We ran DD-RSH-CAM on pyrochlore-type Sc2Si2O7 (biaxially strained by -2% in the (111) plane) and found that its calculated electronic band gap is 7.49 eV.
When Si6Sn2CGe3 [Fmm2, orthorhombic] is calculated with optB86b-vdW, the calculated electronic band gap is 0.00 eV.
We ran hybrid DFT (HSE06) on W2O3 [R-3c, rhombohedral] and found that its calculated electronic band gap is 0.00 eV.
When Ba3MgCd2O6 [C2] is calculated with vdW-DF-cx, the calculated electronic band gap is 2.10 eV.
We ran BEEF-vdW on Ca3Ag [P-6m2, hexagonal] and found that its calculated electronic band gap is 0.00 eV.
We ran hybrid DFT (HSE06) on In2Ga4P3As3 [P3m1, trigonal] and found that its calculated electronic band gap is 0.94 eV.
When Ni5Al3 [Cmmm, orthorhombic] (biaxially strained by +3% in the (010) plane) is calculated with hybrid DFT (HSE06), the calculated electronic band gap is 0.00 eV.
When MnCu [P4/mmm] is calculated with HISS, the calculated electronic band gap is 0.00 eV.